DFT results

Crystal & Space group & System & Method & Average electron effective mass [m₀] \\
\hline
LiMgAs & F-43m & at 20 GPa & LDA+SOC & 0.27 \\